Formula & Case & Functional & Remark & Result \\
\hline
WSSe/MoSe2 heterobilayer with AbA BcB stacking (top layer Se-W-S from the bottom up) & sites lettered from the bottom, anions in capitals, strained to a common lattice & r2SCAN+rVV10 & not checked against measurements & E_VBM(Γ) − E_vac (top side) -5.857 eV; layer-resolved VBM weight (layer 1, numbered bottom to top) 14 %; layer-resolved VBM weight (layer 2, numbered bottom to top) 86 %; CB edge position (0.55 of the way from the zone centre to K) vs. top vacuum level -4.586 eV; proportion of the conduction-band-edge state localised in layer 1 from the bottom 87 %; proportion of the conduction-band-edge state localised in layer 2 from the bottom 13 % \\
AbC BcA stacking configuration of parallel bilayer ZrSe2 & sites lettered from the bottom, anions in capitals & optB86b-vdW & not checked against measurements & valence band edge Ev relative to the vacuum above the top surface -5.665 eV; conduction band edge Ec relative to the vacuum level on the upper side -5.403 eV \\
5-layer stack of WSe2 in AbA CaC AbA BaB AcA stacking & sites lettered from the bottom, anions in capitals & r2SCAN+rVV10 & not checked against measurements & E_VBM(Γ) − E_vac (top side) -5.121 eV; layer-resolved VBM weight (layer 1, numbered bottom to top) 3 %; layer-resolved VBM weight (layer 2, numbered bottom to top) 17 %; layer-resolved VBM weight (layer 3, numbered bottom to top) 36 %; layer-resolved VBM weight (layer 4, numbered bottom to top) 34 %; layer-resolved VBM weight (layer 5, numbered bottom to top) 10 % \\
antiparallel bilayer of CdI2-type ZnCl2 on H-MoTe2 in AbA BaC stacking & sites lettered from the bottom, anions in capitals, strained to a common lattice & optB86b-vdW & not checked against measurements & valence band edge Ev relative to the vacuum above the top surface -4.922 eV; conduction band edge Ec relative to the vacuum level on the upper side -3.781 eV \\
parallel bilayer of CdI2-type PbCl2 on InSe in AbbA BcA stacking & sites lettered from the bottom, anions in capitals, strained to a common lattice & HSE06 on r2SCAN+rVV10 geometries & not checked against measurements & valence band edge Ev relative to the upper vacuum level (at fractional position 0.19 along the line from Γ to K) -6.282 eV; layer-resolved VBM weight (layer 1, numbered bottom to top) 96 %; layer-resolved VBM weight (layer 2, numbered bottom to top) 4 %; Γ-valley conduction band edge Ec relative to the vacuum level on the upper side -4.189 eV; proportion of the conduction-band-edge state localised in layer 1 from the bottom 92 %; proportion of the conduction-band-edge state localised in layer 2 from the bottom 8 % \\
an antiparallel bilayer of PtS2 in AbC AcB stacking & under a vertical pressure of 4 GPa, sites lettered from the bottom, anions in capitals & rev-vdW-DF2 with spin-orbit coupling & not checked against measurements & valence band edge Ev relative to the upper vacuum level (at fractional position 0.23 along the line from Γ to K) -5.728 eV; layer-resolved VBM weight (layer 1, numbered bottom to top) 57 %; layer-resolved VBM weight (layer 2, numbered bottom to top) 43 %; vacuum-aligned CBM (top-side vacuum, 0.50 of the way from Γ to M) -4.872 eV; proportion of the conduction-band-edge state localised in layer 1 from the bottom 36 %; proportion of the conduction-band-edge state localised in layer 2 from the bottom 64 % \\
a parallel bilayer of MoSe2 in AbA BcB stacking & under a vertical pressure of 0.5 GPa, sites lettered from the bottom, anions in capitals & optB86b-vdW & not checked against measurements & valence band edge Ev relative to the vacuum above the top surface -5.298 eV; conduction band edge Ec relative to the vacuum level on the upper side -4.146 eV \\
CuInP2S6-type monolayer of CuInP2Se6 & relaxed from a polar start, dipole pointing up & DFT (PBEsol) & not checked against measurements & valence band edge Ev relative to the vacuum above the top surface -5.370 eV; conduction band edge Ec relative to the vacuum level on the upper side -4.368 eV \\